Simulation summary

r2SCAN predicts that a (001)-oriented surface of CaB₄ (P4/mbm) (outermost layer B, subsurface 6 B) has a work function of 4.79 eV.

r2SCAN gives Cr₂Lu₂C₃ (C2/m) a formation energy of -0.37 eV per atom.